Simulation summary

Task: estimate the PBE0-D3(BJ)//ωB97X-D3(BJ) result for the gas-phase dissociative electron attachment e⁻ + IrMe(CO)2 → IrMe(CO)⁻ + CO (remark: not checked against measurements).
Answer: thermochemical threshold E_th(0 K) 0.10 eV

Q: What does r²SCAN give for a Ga atom (bonded to 4 O; 1.92 Å from the defect) at an O vacancy (charge +2; the missing O was bonded to 1 In, 2 Ga and 1 Zn; nearest metals Ga at 1.9 Å, Ga at 2.0 Å, Zn at 2.1 Å, In at 2.5 Å and Zn at 3.7 Å) in underdense amorphous InGaZnO₄ of density 5.24 g/cm³ (remark: not checked against measurements; a learned potential made the glass; includes a lasting rearrangement of the glass; without the cell's charged background, about 0.2 eV higher per unit of positive charge; with the core hole its sign may differ)?
A: The initial-state Ga 1s core-level shift (CLS) from the mean Ga binding energy in the defect-free film is 0.03 eV and the initial-state contribution to the Ga 1s binding energy shift, referenced to the same atom with no defect present is -0.06 eV.

Q: What does r2SCAN+rVV10 give for the reaction Si-C + H2O → Si-OH + H-C of one molecule with one Si-C bond in amorphous SiBCN with 8% H (modelled as Si28B24N54C8H10) (at one 1.81 Å bond picked as typical, with the attacked Si bonded to 2 N and 2 C, and the leaving C to 2 B and 2 Si at angles of 81°, 104° and 132° to the bond) (remark: the glass is a bond-switching model; this glass's gap and easiest reactions may be those of defects)?
A: The zero-point vibrational energy correction for the pre-reactive complex with respect to the separated molecule and glass is 0.08 eV.

Q: What does r2SCAN+rVV10 give for a C atom (in a molecule with no bond to the surface; bonded to 3 H and C; 0.7 Å below the adsorbate-free surface's top heavy atom; one of 2 alike) of intact adsorbed (3-aminopropyl)triethoxysilane on amorphous SiO2 with 4.1 OH per nm² (coverage 0.69 per nm²) (remark: one small patch, and a learned potential made the glass; the surface is metastable, as it has a lower form)?
A: The interatomic distance between bonded C and H atoms is 1.09 Å and the d(C–C) is 1.51 Å.

Q: What does HSE give for Cl_S in the top S plane paired with the nearest-site Cl_S in the bottom plane of free-standing ML 2H-MoS₂ (remark: not checked against measurements)?
A: The neutral formation energy from Cl₂ gas and α-S is 2.37 eV.

Task: estimate the ωB97M(2) with measured sublimation enthalpies result for the reaction Co(EtCp)2(g) + 5 H2(g) → Co(s) + 7 C2H4(g) (remark: the same calculation in ωB97M-V missed its lab check).
Answer: ΔH(298 K) of reaction 3.36 eV

Task: estimate the r2SCAN+rVV10 result for Mn on Zr's site in free-standing monolayer 1T-ZrSe2 (remark: a lower bound, as the guest's own compounds aren't counted; not checked against measurements).
Answer: E_f(q = 0), Zr-rich, μ_Mn = μ(α-Mn) 3.11 eV and E_f(q = 0), Se-rich, μ_Mn = μ(α-Mn) -1.38 eV

Q: What does PBEsol on HSE06 geometries give for a germanium substitutional paired with a zinc substitutional (Ge_Si–Zn_Si) in diamond cubic silicon (charge 0, spin 1, about Cs symmetry, nucleus: Ge with 3 Si at 2.37 to 2.40 Å and 1 Zn at 2.50 Å, part of the defect and with the most spin) (remark: the ground state is unsure; the isotropic part lacks core polarization)?
A: The isotropic ⁷³Ge hyperfine constant is -13.3 MHz and the anisotropic ⁷³Ge hyperfine coupling constant b (A∥ = a + 2b) is -4.76 MHz.